DFT results

bare Si(100), with buckled dimers (p(2×2)), band of the Si-N stretch of N bonded to two C and Si (mixed with the motion of the slab's own bonds; one mode per cell) at the reacting site after the step Hf(NEtMe)4 → Hf(NEtMe)3* + NEtMe*, 1.2 nm² cell by rev-vdW-DF2 (remark: not checked against measurements; the product may have lower forms) → integrated IR absorption intensity per cell, polarised along the surface normal 2.7 km/mol
amorphous SiO2 with 4.1 OH/nm², band of the bend of OH bonded to Si (mixed with the Si-O stretch of OH bonded to Si; motion of the slab's own bonds; the higher in wavenumber of 2 such; one mode per cell) at the reacting site before the step O-H* + SiPh(OMe)3 → O-SiPh(OMe)2* + MeOH, 1.5 nm² cell by DFT-PBEsol (remark: not checked against measurements; one small patch, and a learned potential made the glass; less sure, as it couples to atoms that were held) → integrated IR absorption intensity per cell, polarised along the surface normal 76 km/mol